Within r²SCAN with HSE06 band edges, an aluminum atom occupying a zirconium lattice site in ZrK2Ge2O7 in #15 is found to have a transition level above valence band (0/-1) of 2.10 eV and a transition level below conduction band (0/-1) of 3.84 eV. V5Ti3MgO16(100) surface in #1 (terminated by a half layer of O, with O beneath and, on the other side, terminated by a half layer of O, with O and TiVO beneath) was studied in r2SCAN, where its mean surface energy equals 0.95 J/m² and its mean tensile surface stress averaged over directions equals 0.6 N/m. Ag2Te4O11(010) surface in #2 (terminated by a half layer of O, with a half layer of O and O beneath, from the bulk band edges) was studied in HSE06, where its electron affinity equals 5.34 eV. Within r2SCAN, AuPd6Nb(101) surface in #123 (terminated by 2 Pd, with NbPd beneath and, on the other side, PdAu-terminated, with 2 Pd beneath) is found to have a mean surface energy of 1.94 J/m² and a mean tensile surface stress averaged over directions of 1.9 N/m. Within r2SCAN, Ir2BaSi2(110) surface in #14 (Ba-terminated, with BaSi beneath) is found to have a work function of 2.63 eV. The (0001) surface of Ti2GaC MAX phase in P63/mmc (ending in Ga over Ti) was studied in r2SCAN, where its work function equals 4.48 eV. Within r²SCAN+rVV10, C6H4Cl2CuN2S in P21/m is found to have a layer thickness between outermost nuclei of 10.43 Å, a layer strain when freed of 0.0 %, a layer spacing in the crystal of 8.59 Å and a shortest contact between layers of 2.48 Å. HfNAt in #59 was studied in r²SCAN+rVV10, where its formation energy equals -1.54 eV per atom. A self-trapped electron in YAG (Y3Al5O12) in Ia-3d was studied in r2SCAN, where its trapping energy equals 0.25 eV, its level below conduction band equals 1.03 eV and its distortion energy equals 0.78 eV. Cu2Sr5O8(110) surface in #139 (terminated by a half layer of Sr, with 4 O beneath, from the bulk band edges) was studied in r2SCAN (remark: The ionisation energy lies outside the usual range, so it may be wrong), where its electron affinity equals 1.07 eV. Within r²SCAN with HSE06 band edges, a missing magnesium atom in inverse spinel SnMg2O4 in #74 (4c site (0.25, 0.25, 0.25), most favorable growth conditions for this defect) is found to have a formation energy with Fermi level in mid gap of 3.55 eV. A fluorine atom occupying an oxygen lattice site in Ti7LiCs3O16 in #1 (Wyckoff site 1a, (x, y, z) = (0.15, 0.44, 0.23), atomic chemical potentials minimizing the defect formation energy) was studied in r²SCAN with HSE06 band edges (remark: further charges may be stable; Its formation energy is below zero at every Fermi level, so either the crystal takes up this defect in bulk, or a competing phase that would limit it isn't listed), where its formation energy with Fermi level at valence band top (charge +1) equals -3.85 eV and its formation energy with Fermi level at valence band top (charge 0) equals -0.17 eV. Within r²SCAN+rVV10 with HSE06 band edges, an indium atom occupying a cadmium lattice site in CdHgS2 in #31 is found to have a transition level above valence band (+1/0) of 1.23 eV and a transition level below conduction band (+1/0) of 0.01 eV. NiLi2Cl5 in #63 was studied in r²SCAN+U+rVV10, where its energy above hull equals 124 meV/atom and its density equals 2.54 g/cm³. Within r2SCAN, V2P5O16 in #13 is found to have a net magnetic moment of 0.13 μB per atom. Within HSE06, an antimony atom occupying a selenium lattice site in Bi4P6Se18 in #2 (Wyckoff 2i, at 0.39 0.83 0.93 in direct coordinates) is found to have a transition level above valence band (+3/+1) of 0.56 eV, a transition level below conduction band (+3/+1) of 1.48 eV, a transition level above valence band (+1/-1) of 1.08 eV and a transition level below conduction band (+1/-1) of 0.96 eV. Within r2SCAN, AlAg2Sc(111) surface in #225 (terminated by a half layer of Ag, with Sc beneath and, on the other side, terminated by a half layer of Ag, with Al beneath) is found to have a mean surface energy of 1.42 J/m² and a mean tensile surface stress averaged over directions of 1.5 N/m. Mo as a dilute alloying solute in Nb3Se4 in #176 was studied in r2SCAN (remark: it replaces Nb; with a chemical potential of -0.83 eV for the replaced atom), where its heat of solution from its element equals 0.09 eV. A native oxygen interstitial in GeTe2O6 in #14 was studied in r²SCAN with HSE06 band edges (remark: further charges may be stable), where its unpaired electrons (charge +1) equals 1, its unpaired electrons (charge 0) equals 0.00 and its unpaired electrons (charge -2) equals 0.00. Within r2SCAN, cubic antiperovskite CuMn3N(100) surface (Mn2N-terminated, with MnCu beneath) is found to have a work function of 3.79 eV. Within HSE06, a zirconium atom occupying an yttrium lattice site in WY6O12 in #148 (remark: further charges may be stable) is found to have a transition level above valence band (+1/0) of 3.55 eV and a transition level below conduction band (+1/0) of 0.98 eV. Hydrogen at an interstitial site in α-Mo2HfO8 was studied in r²SCAN+rVV10 with HSE06 band edges, where its transition level above valence band (+1/0) equals 3.81 eV and its transition level below conduction band (+1/0) equals 0.85 eV. Within DD-RSH-CAM, Br on Se's site in ullmannite-type IrSbSe in P213 (remark: further charges may be stable) is found to have a transition level above valence band (+1/0) of 1.67 eV and a transition level below conduction band (+1/0) of 0.04 eV. Hydrogen at an interstitial site in cryolite-type ScNa3F6 was studied in r²SCAN with HSE06 band edges, where its transition level above valence band (+1/-1) equals 6.39 eV and its transition level below conduction band (+1/-1) equals 2.94 eV. Within HSE06, oxygen at an interstitial site next to an indium substitutional in Si is found to have a binding energy (positive if they attract) (In_Si(0) + O_i(0) + h⁺ → In_Si–O_i(+1)) of 0.14 eV, a binding energy (positive if they attract) (In_Si(0) + O_i(0) → In_Si–O_i(0)) of 0.03 eV and a binding energy (positive if they attract) (In_Si(-1) + O_i(0) → In_Si–O_i(-1)) of -0.19 eV. scheelite-type BaWO4 in I41/a was studied in r²SCAN with HSE06 band edges (remark: only lower bounds), where its p type limit above valence band equals 1.34 eV and its n type limit below conduction band equals 0.78 eV. Within r²SCAN+rVV10 with HSE06 band edges, a missing arsenic atom in Ba2Li2SbAs in #187 (in the growth environment that most promotes this defect) is found to have a formation energy with Fermi level at valence band top (charge +2) of -0.70 eV, a formation energy with Fermi level at valence band top (charge +1) of -0.25 eV, a formation energy with Fermi level at valence band top (charge 0) of 0.96 eV and a formation energy with Fermi level at valence band top (charge -1) of 2.53 eV. Zn4P6N12Te(211) surface in #217 (terminated by a half layer of N, with 2 P beneath, from the bulk band edges) was studied in HSE06, where its electron affinity equals 1.64 eV. Within r²SCAN with HSE06 band edges, a native sulfur interstitial in BeCd4S5 in #82 is found to have a zero phonon line (electron capture at charge +1) of 1.75 eV, a relaxation energy (electron capture at charge +1) of 0.51 eV, an emission peak if radiative (electron capture at charge +1) of 1.25 eV and an emission width at 300 K (electron capture at charge +1) of 0.42 eV. The (10-11) surface of Ca5Ni15B4 in P63/mmc (ending in Ca over 3 Ni and, on the other side, ending in CaNi over B) was studied in r2SCAN, where its mean surface energy equals 1.79 J/m² and its mean tensile surface stress averaged over directions equals 1.4 N/m. Within r²SCAN with HSE06 band edges, an arsenic antisite on the gallium site in GaAs is found to have a unpaired electrons (charge +2) of 0.00, a unpaired electrons (charge +1) of 1 and a unpaired electrons (charge 0) of 0.00. The random-alloy phase of In0.25Sc0.75TaO4 in #13 was studied in r2SCAN, where its formation energy equals -3.27 eV per atom.